Simulation summary

(0001) face of ruthenium with atomic oxygen adsorbed in one of every four hcp hollows (2×2 periodicity), MoCl5 adsorbed on a full inhibitor layer of (dimethylamino)trimethylsilane (bound by SiMe3(NMe2) → SiC3H9* + C2H6N*; 1.1 per nm²), less one molecule per cell,, in-plane cell area 1.76 nm² / r²SCAN+rVV10 / nearest-neighbour distance from the molecule's Cl to surface Ru 2.42 Å / nearest-neighbour distance from the molecule's Mo to surface Ru 2.76 Å / nearest-neighbour distance from the molecule's Mo to surface O 2.08 Å / z-position of the precursor Mo relative to the top heavy atom of the undisturbed layer -1.0 Å / Q_Bader(adsorbate) -0.86 e